First-principles data

Compound, Space group, System, Method, Remark, Result
HfC, P63mc, "N substituting for C (site 1 of 2), 25% N", PBE, doubtful, calculated width of the largest electronic gap close to E_F 0.643 eV
MoReS4, Pm, -, PBE+D3(BJ), -, formation energy per atom -0.7 eV per atom